DFT results

a dielectric-dependent hybrid with spin–orbit coupling gives the β-Ga1.25Al0.75O3/β-Ga0.75Al1.25O3 heterojunction, pseudomorphic on β-Al1.5Ga0.5O3(−201) an electron barrier from the first layer into the second of 0.491 eV, a computed first layer's gap of 6.102 eV and a computed second layer's gap of 6.748 eV.

DFT (r2SCAN) gives Si→C substitution at the CoSi2/Si(111) interface (type A) (incorporated dose: 0.65x10^14 at/cm2) (remark: another sort of site lies lower; the contact is strongly strained; an idealized interface; this method failed its lab check) a segregation energy (from the interior of Si) of -0.07 eV and a segregation energy (from the interior of CoSi2) of -1.89 eV.

r²SCAN+rVV10 gives a film of Co2MnGe(110) on Cu3TaSe4(110) a shortest distance across of 2.30 Å and an interface dipole of -1.17 eV.

DFT (r2SCAN) gives largely disordered Pb3V on amorphous HfO2 with 2 O/nm² between them (remark: a learned potential made the glass; this method failed its lab check) an effective work function of 4.438 eV.

DFT (r2SCAN) gives As in place of Si at the interface of TiC(111) on 4H-SiC(000-1) (0.76×10¹⁴ per cm²) (remark: a nearly equal site gives another shift; the Fermi level reaches a band edge; an idealized interface; this method failed its lab check on Si and Ge) a shift of the electron barrier (doped less clean) of -0.46 eV.

r²SCAN+rVV10 gives a film of Zr5Te4(110) on LuS(100) a work of separation of 1.28 J/m², a shortest distance across of 2.69 Å and a contact potential of 1.15 eV.

HSE06 with spin–orbit coupling gives the In0.9375Al0.0625As0.5P0.5/Ga0.75In0.25As heterojunction, pseudomorphic on InP(001) an electron barrier from the first layer into the second of -0.094 eV, a hole barrier from the first layer into the second of -0.269 eV, a computed first layer's gap of 0.972 eV and a computed second layer's gap of 0.609 eV.

r²SCAN+rVV10 gives P21 HfZrO4(001) on Im-3m Mo(100) (remark: this method missed its lab check) a static permittivity of the film's bulk crystal along the normal of 19.9 and an electronic permittivity of the film's bulk crystal along the normal of 4.82.

r²SCAN+rVV10 gives a film of BaTe3(001) on Cu2WS4(001) a work of separation of 0.21 J/m², a shortest distance across of 3.65 Å and an interface dipole of -0.10 eV.

r²SCAN+rVV10 predicts that a film of HoAs(100) on LaGa2(10-12) has a work of separation of 1.20 J/m², a shortest distance across of 2.49 Å and a contact potential of 0.00 eV.

r²SCAN+rVV10 gives Pm-3m NdZn(110) on F-43m InAs(110) (remark: this method failed a lab check: work of separation) a work of separation of 1.57 J/m².

HSE06 with r²SCAN's spin-orbit shift predicts that a BiI3/InSe heterobilayer has a computed lower sheet's gap of 2.388 eV and a computed upper sheet's gap of 2.164 eV.

DFT (r2SCAN) predicts that the amorphous SiO2/largely crystalline HfO2 stack with an Y–Li oxide layer, 75% Y and 25% Li (remark: a learned potential made the glass) has a threshold shift of -0.529 V, an added thickness of 2.146 Å and an energy per cation from its crystalline oxide of -0.243 eV.

r²SCAN+rVV10 with HSE06 band edges predicts that P63/mmc Ta3AlC2(0001) on R-3c AlF3(0001) (remark: this method failed a lab check: a barrier's change between two metals on one substrate) has an electron barrier of 2.47 eV and a hole barrier of 8.27 eV.

r²SCAN with HSE06 band edges predicts that largely disordered MoTl on amorphous HfSiO4 with 2 O/nm² between them (remark: a learned potential made the glass; doubtful) has a hole barrier of 4.353 eV.

r²SCAN+rVV10 gives a film of hexagonal NbN(10-10) on PbS(100) a shortest distance across of 3.07 Å and an interface dipole of 1.08 eV.

r²SCAN+rVV10 predicts that a MoSe2/SnSb2Te4 heterobilayer has a binding energy of 15.81 meV/Å², a spacing of 3.575 Å and an interface dipole of 0.038 eV.

r²SCAN+rVV10 predicts that I4/mmm K2MgH4(001) on P21/c La2Si2O7(001) has a work of separation of 0.67 J/m², a shortest distance across of 2.57 Å and an interface dipole of -1.26 eV.

DFT (r2SCAN) predicts that a ScPt contact to ZnO(0001) has an interface energy of -2.86 J/m².

DFT (r2SCAN) predicts that Zn in place of Ga at the interface of Pt(001) on GaAs(001) (1.56×10¹⁴ per cm²) (remark: the reference site may not be converged; an idealized interface; this method failed its lab check on Si and Ge) has a segregation energy (from the interior of GaAs) of -0.46 eV.

DFT (r2SCAN) predicts that a Hf2Ga3 contact to Si(001) has an interface energy of 0.86 J/m².

r²SCAN with HSE06 band edges gives a NbNi3 contact to BeTe(110) (remark: this method failed its lab check) an electron barrier of 1.67 eV and a hole barrier of 0.74 eV.

r²SCAN+rVV10 with HSE06 band edges gives polar orthorhombic hafnia-structured ZrO2(100) with a Ga(010) overlayer an electron barrier of 1.16 eV.

r²SCAN+rVV10 with HSE06 band edges predicts that P21/c MoO2(10-1) on Cmcm SnSe(010) (remark: this method failed a lab check: a barrier's change between two metals on one substrate) has an electron barrier of 0.47 eV and a hole barrier of 0.02 eV.